DFT results

Task: estimate the r2SCAN on r2SCAN+rVV10 geometries result for a slab model of the monoclinic HfO2 (010) surface (P21/c, free-standing, 6 cation layers) (with 4 H2O taken up on each face per 26 Å² cell) (remark: not checked against measurements).
Answer: total energy referenced to the bulk monoclinic (P21/c) crystal and isolated H2O molecules at T = 0 K -278.0 meV per cation